Computed values

crystal  space group  method  remark  bulk over shear modulus  longitudinal sound speed [km/s]  transverse sound speed [km/s]  mean sound speed [km/s]  Debye temperature [K]  minimum lattice thermal conductivity [W/(m K)]
YZr2Fe9  R-3m  r2SCAN  metallic, and in good metals electrons carry most of the heat  1.77  5.78  3.28  3.65  443  1.1
tetragonal Co2NiPdN  P4/mmm  r2SCAN  metallic, and in good metals electrons carry most of the heat  2.54  6.00  3.05  3.42  460  1.4
cubic LaRhP  P213  r2SCAN  metallic, and in good metals electrons carry most of the heat  4.48  4.59  1.90  2.15  233  0.62
orthorhombic MgGaF5  Immm  r2SCAN  -  2.93  6.38  3.09  3.47  449  1.3